First-principles data

When MoReSSe3 (space group P3m1) is calculated with r²SCAN+rVV10, the average DOS within approximately ±0.2 eV of the Fermi level is 0.418 states/eV per atom, the spin polarization near E_F is 55.89 % and the largest on-site spin moment is 0.781 Bohr magnetons. We ran SevenNet-0 (machine-learned potential) on Pd₂NiPtGe₄ (space group #6) and found that its cell volume per atom is 15.9 Å³ per atom. We ran PBEsol on Hf3Ta3BC5 (space group Cm) (+1.6% biaxial strain in the (001) plane, other dimensions held) and found that its average nearest-neighbor distance is 2.265 Å, its shortest C–X distance (X in the first shell) is 2.245 Å and its maximum distance from C to its first-shell neighbors is 2.342 Å. We ran LDA on SrZrRu₆Si₄ (space group #191) (under 4 GPa) and found that its average DOS within approximately ±0.4 eV of the Fermi level is 0.818 states/eV per atom. We ran HSE06+D3(BJ) on GeSi3O8 (space group Cmmm) (-0.75% uniaxial strain along [010]) and found that its computed electronic band gap is 5.66 eV. We ran PBEsol on Hg2STe (space group Pmmn) and found that its D_calc is 9.810 g/cm³, its average nearest-neighbor distance is 2.751 Å, its a is 3.978 Å, its length of lattice vector b is 5.843 Å, its lattice constant c is 8.168 Å and its average Hg-site bond length (6 nearest neighbors) is 2.878 Å. We ran PBEsol on Cd3S2Se (space group P3m1) (+1% uniaxial strain along [0001]) and found that its a is 4.170 Å, its lattice constant c is 20.72 Å, its D_calc is 5.112 g/cm³, its average nearest-neighbor distance is 2.554 Å, its shortest Se–X distance (X in the first shell) is 2.610 Å and its maximum distance from Se to its first-shell neighbors is 2.642 Å. When ordered NbAs₀.₅P₀.₅ (space group #44) ((001) biaxial strain, ε = -1.5%) is calculated with PET-OMAD-S (machine-learned potential), the elastic strain energy is 6.712 meV atom⁻¹ and the avg. in-plane stress (+ = tension) is -4.392 GPa. When TlSe-type InGaSe2 (space group I4/mcm) is calculated with PET-OMAD-S (machine-learned potential), the E_form is -0.47 eV/atom. We ran PET-OMAD-S+D3(BJ) (machine-learned potential) on Pb2AlTaO6 (space group P4/mmm) and found that its cell volume per atom is 11.9 Å³ per atom. When Ta₃VC₄ (space group #11) ((001) biaxial strain, ε = +2%) is calculated with PET-OMAD-S (machine-learned potential), the cell volume per atom is 10.7 Å³ per atom. When Cu₂ScGaO₄ (space group #164) is calculated with PBEsol, the E_form is -1.88 eV/atom. When rock-salt ZrN (space group Fm-3m) is calculated with LDA (remark: without LO-TO splitting), the ω_max(Γ) is 514 cm^-1. We ran PBEsol on Sn5C4Ge (space group R3m) and found that its average DOS within approximately ±0.2 eV of the Fermi level is 0.321 states/eV per atom. When VS₂O₆ (space group #14) is calculated with PBE+U, the largest on-site spin moment is 1.060 Bohr magnetons. We ran PBE on a nanosheet of HfTiAs₂Br₂ (biaxial in-plane strain ε = +1%) (remark: doubtful) and found that its ionization energy is 5.22 eV. We ran PBE on TiV₂NbO₈ (space group #12) ((010) biaxial strain, ε = +0.8%) and found that its cell volume per atom is 10.9 Å³ per atom. When Ta₄MoC₅ (space group #166) is calculated with PBEsol, the E_form is -0.52 eV/atom. We ran PBE on In₂Al₅ (space group #139) and found that its computed electronic band gap is 0.00 eV. When Fe₃NiO₄ (space group #47) ((001) biaxial strain, ε = +1%) is calculated with PBEsol, the a is 3.035 Å, the length of lattice vector b is 4.272 Å, the lattice constant c is 5.869 Å, the D_calc is 6.334 g/cm³, the average nearest-neighbor distance is 2.106 Å and the shortest O–X distance (X in the first shell) is 2.093 Å. When a nanosheet of BiSbTe₃ is calculated with r²SCAN+D4 (remark: doubtful), the E_vac − E_CBM is 4.32 eV. We ran PBEsol on PbCl₂ (space group #136) and found that its hole effective mass (harmonic mean over directions) is 1.205 m0. Experiment gives CdGeP2 (I-42d) a band gap of 1.8 eV (chalcopyrite, 298 K). When chalcopyrite CdGeP₂ is calculated with LDA, the computed E_g^dir is 0.754 eV. When KLiNb₂O₆ (space group #155) (under 12 GPa) is calculated with HSE06@PBE, the computed E_g^dir is 4.054 eV.